Simulation summary

* NaTlSn₂ [I4/mmm]: derived from the RPA on formation and cohesion (on PBEsol's orbitals) formation energy per Na atom by the RPA -0.45 eV